{"compound": "BaNd2NiO5(013)", "space_group": "Immm", "method": "r2SCAN+U", "E_surf [J/m^2]": 0.96}
{"compound": "GaAlSb2", "space_group": "R3m", "system": "temperature: 300", "method": "PBEsol", "c-axis lattice thermal conductivity at 300 K (BTE, PBEsol) [W/(m K)]": 29.62}
{"compound": "NaMgAl3", "space_group": "I-4m2", "method": "r2SCAN", "degree of current spin polarization (negative when minority-spin dominated) [%]": 0.00, "smallest principal plasma frequency [eV]": 3.42, "ωp (maximum over directions) [eV]": 5.99, "ρλ product [10⁻¹⁶ Ω m²]": 16.3, "minimum ρλ over the transport axes [10⁻¹⁶ Ω m²]": 12.8, "ρ0λ along the worst transport axis [10⁻¹⁶ Ω m²]": 35.9}
{"compound": "Zn3Al2Te6", "space_group": "R3", "system": "(11-20) surface", "method": "r2SCAN", "E_surf [J/m^2]": 0.37}